Simulation summary

GGA-PBEsol run on monoclinic Al2Pt2Mo7Nb5 in Pm, neutral Al-site vacancy (VAl) (next to 7 Mo and 5 Nb), calculated in a cell of 32 atoms finished: DOS within ~0.4 eV of EF = 0.966 states/eV per atom
HSE06 hybrid DFT run on rhombohedral Sn12AuPd6 in R-3, neutral Au-on-Pd antisite defect (AuPd), calculated in a cell of 38 atoms (remark: doubtful) finished: DOS within ~0.4 eV of EF = 0.421 states/eV per atom
GGA-PBEsol run on trigonal Zn3HgSTe3 in P3m1 finished: minimum optical phonon frequency ω_min at the Γ point (imaginary modes negative) = 21.61 1/cm
vdW-DF3-opt2 run on tetragonal AgPd2Hf in P4/mmm, neutral Ag-site vacancy (VAg), 32-atom host supercell, chemical potentials taken from the elemental phases (remark: doubtful: it includes the strain energy of another functional's geometry) finished: energy of formation = 1.18 eV
r2SCAN meta-GGA run on trigonal Zn2MgS2Te in P3m1, neutral Mg-on-Zn antisite defect (MgZn) (next to 1 S and 3 Te), 54-atom host supercell, chemical potentials taken from the elemental phases finished: energy of formation = -0.73 eV
r2SCAN meta-GGA run on tetragonal CsF2 in I4/mmm, (001) face, film 7.1 angstroms in thickness finished: mean nearest-neighbour (NN) spacing = 2.289 Å, film thickness t from the outermost nuclear positions = 5.852 Å, shortest interatomic contact = 1.980 Å
GGA-PBEsol run on tetragonal Ir2RuW3 in P4/mmm, (101) face, film 5.4 angstroms in thickness finished: work function Φ = 4.70 eV
GGA-PBEsol run on monoclinic Ni4Fe3Mn in P2/m, neutral Mn-site vacancy (VMn), calculated in a cell of 32 atoms finished: DOS within ~0.4 eV of EF = 1.025 states/eV per atom, spin polarization near EF = -8.86 %, net spin magnetic moment per cell = 49.13 Bohr magnetons, largest local spin magnetic moment μ_spin = 3.096 Bohr magnetons
Stillinger-Weber (force field) run on monoclinic Zn6Cd2Se5STe2 in Cm finished: speed of sound (shear waves, polycrystal) = 2.408 km s⁻¹, Debye temperature (elastic) = 273.8 K
r2SCAN meta-GGA run on Heusler AlAu2Sc, (110) face, film 11.5 angstroms in thickness finished: surface energy = 1.20 J m⁻²
r2SCAN+D3(BJ)-ATM run on monoclinic Ga4Cu2P2Se3S in C2 finished: harmonic mean of the directional hole effective masses = 0.296 m_0, energy relative to the composition-weighted average of CuGa2PSe2 and CuGa2PS2 in their I-4m2 forms = 0.299 meV per atom
PET-MAD-S 1.6 (machine-learned potential) run on rhombohedral PtSrBaSi in R3m, (11-20) face, film 4.3 angstroms in thickness finished: surface energy = 0.62 J m⁻²
r2SCAN meta-GGA run on rhombohedral AlCr3Y2 in R-3m (remark: doubtful: it includes the strain energy of another functional's geometry) finished: enthalpy of formation = 0.36 eV atom⁻¹
GGA-PBEsol run on hexagonal Sn2RhHf6 in P-62m, Nb-for-Hf substitution (NbHf) (13-fold site), 1 of 18 replaced finished: substitutional energy = 0.50 eV
r2SCAN meta-GGA run on BaTiO3 in P21/m, Y substituting for Ba, 1 in 6 finished: net spin magnetic moment per cell = 1 Bohr magnetons, largest local spin magnetic moment μ_spin = 0.374 Bohr magnetons
r2SCAN meta-GGA run on hexagonal Laves phase Fe2Hf, (10-10) face, film 12.6 angstroms in thickness finished: surface energy = 2.52 J m⁻²